r²SCAN gives Zn$_{2}$PtTi (#11) a width of the hyperbolic frequency range of 0.00 eV and a mean imaginary part of the interband dielectric function from 800 to 2500 nm of 43. r²SCAN predicts that In$_{7}$Sr$_{2}$ (#164) has a width of the hyperbolic frequency range of 0.00 eV and a mean imaginary part of the interband dielectric function from 800 to 2500 nm of 52. r²SCAN predicts that YRh5Si2 (Immm) has a width of the hyperbolic frequency range of 0.00 eV and a mean imaginary part of the interband dielectric function from 800 to 2500 nm of 46. r²SCAN predicts that InCu$_{2}$Si (#11) has a width of the hyperbolic frequency range of 0.00 eV and a mean imaginary part of the interband dielectric function from 800 to 2500 nm of 43. r²SCAN gives Pd$_{5}$CaAs$_{2}$ (#71) a width of the hyperbolic frequency range of 0.00 eV and a mean imaginary part of the interband dielectric function from 800 to 2500 nm of 32. r²SCAN gives InNb$_{4}$C$_{2}$O (#187) a width of the hyperbolic frequency range of 0.00 eV and a mean imaginary part of the interband dielectric function from 800 to 2500 nm of 38. r²SCAN gives CaMgAg4 (C2/m) a width of the hyperbolic frequency range of 0.00 eV and a mean imaginary part of the interband dielectric function from 800 to 2500 nm of 37. r²SCAN predicts that Ir$_{4}$Ca$_{2}$GeP$_{3}$ (#115) has a width of the hyperbolic frequency range of 0.14 eV and a mean imaginary part of the interband dielectric function from 800 to 2500 nm of 36. r²SCAN predicts that ScMgCu4In2 (P4/mmm) has a width of the hyperbolic frequency range of 0.00 eV and a mean imaginary part of the interband dielectric function from 800 to 2500 nm of 38. r²SCAN gives CuPdMgSr (#160) a width of the hyperbolic frequency range of 0.00 eV and a mean imaginary part of the interband dielectric function from 800 to 2500 nm of 32. r²SCAN predicts that V$_{2}$La$_{3}$N$_{6}$ (#139) has a width of the hyperbolic frequency range of 0.58 eV and a mean imaginary part of the interband dielectric function from 800 to 2500 nm of 3.1. r²SCAN gives SnInAg$_{5}$ (#123) a width of the hyperbolic frequency range of 0.00 eV and a mean imaginary part of the interband dielectric function from 800 to 2500 nm of 25. r²SCAN predicts that AuFeSc$_{2}$ (#123) has a width of the hyperbolic frequency range of 0.00 eV and a mean imaginary part of the interband dielectric function from 800 to 2500 nm of 14. r²SCAN gives GaAu$_{2}$Sb (#160) a width of the hyperbolic frequency range of 0.00 eV and a mean imaginary part of the interband dielectric function from 800 to 2500 nm of 49. r²SCAN predicts that Ga$_{8}$Ni$_{3}$Sr$_{3}$ (#71) has a width of the hyperbolic frequency range of 0.00 eV and a mean imaginary part of the interband dielectric function from 800 to 2500 nm of 35. r²SCAN predicts that AlZn$_{2}$Au$_{4}$Sr (#166) has a width of the hyperbolic frequency range of 0.00 eV and a mean imaginary part of the interband dielectric function from 800 to 2500 nm of 40.